Calculated properties

According to PET-OMat-S (machine-learned potential), Sc2AlN3 in P-3m1 has an energy of formation of -1.7 eV per atom.
According to r²SCAN, CaPd2P2 in I4/mmm (remark: doubtful: it includes the strain energy of another functional's geometry) has an energy of formation of -0.9 eV per atom.